{"compound": "amorphous InGaZnO4", "system": "In atom (neighbours O at 2.00, 2.13 and 2.15 Å; H at 1.73 Å; nearest metal Zn at 3.29 Å; 1.73 Å from the defect) at an O vacancy holding one H (charge -1; as H on metal; the missing O was bonded to 3 In and 1 Zn; nearest metals Zn at 1.5 Å, Zn at 1.7 Å, Zn at 1.8 Å, Zn at 2.4 Å and Zn at 3.2 Å)", "method": "HSE06 on r2SCAN geometries", "remark": "such values missed their lab check, which had only other elements; a learned potential made the glass; metals trap two of the electrons, and in HSE06 such forms are almost never as stable as charge +1; includes a lasting rearrangement of the glass", "quadrupole coupling C_Q of ¹¹⁵In [MHz]": -434, "field-gradient asymmetry η": 0.24}